With DFT-HSE06, we obtain for BaNiF6 [R-3m] an a-axis lattice constant of 7.376 angstrom, a unit cell dimension c of 7.007 angstrom, a mass density of 4.678 g/cc, a mean NN distance of 1.900 angstrom and a separation of the closest pair of atoms of 1.767 angstrom.
Calculations on hexagonal BaGa [P6₃/mmc] with DFT-r2SCAN yield an a-axis lattice constant of 5.712 angstrom, a unit cell dimension c of 5.119 angstrom, a mass density of 4.754 g/cc, a mean NN distance of 3.048 angstrom and a separation of the closest pair of atoms of 2.559 angstrom.
Calculations on trigonal YScCu [P31m] with DFT-r2SCAN yield an a-axis lattice constant of 6.991 angstrom and a unit cell dimension c of 4.746 angstrom.
With DFT-r2SCAN, we obtain for rhombohedral Ir₃InB [R3̄m] an a-axis lattice constant of 5.856 angstrom and a unit cell dimension c of 7.168 angstrom.
Calculations on In4Ga2P5As [Cm] with DFT-r2SCAN yield an a-axis lattice constant of 13.53 angstrom, a unit-cell parameter b of 4.081 angstrom and a unit cell dimension c of 11.63 angstrom.
With DFT-r2SCAN, we obtain for Zn_Mg in triclinic MgPb₂SnS₄ [P1̄] (1 in every 4 substituted) (remark: doubtful: the cells may differ in a second way, such as a distortion that only some of them made, so their differences needn't come from the stated change) an a-axis lattice constant of 4.217 angstrom, a unit-cell parameter b of 7.021 angstrom, a unit cell dimension c of 7.250 angstrom and a volume change per atom of 4.293 %.
With DFT-r2SCAN, we obtain for tetragonal MoGaO₄ [I4₁md] an a-axis lattice constant of 6.401 angstrom and a unit cell dimension c of 6.214 angstrom.
Calculations on orthorhombic MgLaPtIn₃ [Pmma] with DFT-PBEsol yield an a-axis lattice constant of 8.298 angstrom, a unit-cell parameter b of 4.352 angstrom, a unit cell dimension c of 7.502 angstrom, a mass density of 8.615 g/cc, a mean NN distance of 2.791 angstrom and an average nearest-neighbor distance around La (CN = 13) of 3.428 angstrom.
With DFT-r2SCAN, we obtain for tetragonal SrPd₃Si [P4/nmm] an a-axis lattice constant of 5.992 angstrom and a unit cell dimension c of 5.272 angstrom.
With DFT-r2SCAN, we obtain for monoclinic Zr₇C₃N₄ [C2/m] an a-axis lattice constant of 5.684 angstrom, a unit-cell parameter b of 3.282 angstrom and a unit cell dimension c of 18.86 angstrom.
With DFT-r2SCAN, we obtain for tetragonal Ir₂Pt [I4/mmm] an a-axis lattice constant of 2.734 angstrom, a unit cell dimension c of 11.71 angstrom, a mass density of 21.98 g/cc, a mean NN distance of 2.681 angstrom and a separation of the closest pair of atoms of 2.655 angstrom.
With DFT-r2SCAN, we obtain for Sb_Te (site 1 of 2) in rhombohedral ScInTe₂ [R3m] (1 in every 14 substituted) an a-axis lattice constant of 4.198 angstrom, a unit cell dimension c of 24.30 angstrom, a ⟨d_NN⟩ (dopant site, 3-fold coordination) of 2.964 angstrom and a volume change per atom of -0.763 %.